Calculated properties

DFT-r2SCAN gives ScPtNiSn [F-43m] an average DOS within approximately ±0.4 eV of the Fermi level of 0.555 states/eV per atom.

optPBE-vdW gives a Pb substitutional on Ti (PbTi) (14-fold site) in Ti₂Ni intermetallic [Fd3̄m] (1 out of 16) an average DOS within approximately ±0.4 eV of the Fermi level of 1.416 states/eV per atom.

DFT-PBEsol predicts that a Ta substitutional on Sc (TaSc) (4-fold site) in SbSc₅Si₂ [Fmmm] (1 out of 20) has an average DOS within approximately ±0.4 eV of the Fermi level of 1.169 states/eV per atom.

r²SCAN+SOC gives Y₇Rh₃ intermetallic [P6₃mc] an average DOS within approximately ±0.4 eV of the Fermi level of 1.020 states/eV per atom.